formula	space group	case	method	avg. 1NN radial relaxation around the defect (+ outward, − inward) [Å]	maximum atomic displacement in the host lattice [Å]
AgZn<sub>2</sub>GaO<sub>4</sub>	I-42m, #121	neutral Ga<sub>Ag</sub> center, 32-atom supercell	DFT-r2SCAN	-0.321	0.328
Sr2ScO3F	P4/nmm	neutral Sr vacancy (22-fold site), 28-atom cell	DFT-r2SCAN	0.075	0.095
TiMo<sub>2</sub>Pt	P4<sub>2</sub>/mmc, #131	neutral Va<sub>Ti</sub> center, 32-atom supercell	DFT-r2SCAN	-0.048	0.278
La<sub>8</sub>SbP<sub>3</sub>Te<sub>4</sub>	R-3m, #166	neutral Va<sub>La</sub> center (next to 2 P, 1 Sb and 3 Te), 32-atom supercell	DFT-r2SCAN	0.020	0.183
Fe<sub>2</sub>Hf<sub>3</sub>Si<sub>4</sub>	C2/m, #12	neutral Va<sub>Fe</sub> center, 36-atom supercell	DFT-PBEsol	-0.149	0.230
YNi4Ga6	P-6m2	neutral Ni-on-Ga antisite (12-fold site), 33-atom cell	DFT-r2SCAN	-0.044	0.108
In2Ga5As5Sb2	Cm	neutral In vacancy (next to 3 As and 1 Sb), 42-atom cell	DFT-r2SCAN	-0.351	0.395
La<sub>3</sub>In<sub>3</sub>Ga	P-1, #2	neutral In<sub>Ga</sub> center, 28-atom supercell	DFT-r2SCAN	0.066	0.144